When Nb2CrFeRu2 (C2/m) is calculated with r²SCAN (remark: doubtful), the magnetic moment is 0.23 μB/atom.
When the (110) surface of MnPd3Al4 (P4/mmm) (8.4 Å film) is calculated with GGA-PBEsol, the magnetic moment is 0.34 μB/atom.
When EuIrPt (Imma) is calculated with mBEEF, the magnetic moment is 2.23 μB/atom.
We ran GGA-PBEsol on MnPtF6 (R-3) (remark: not the ground state) and found that its magnetic moment is 0.62 μB/atom.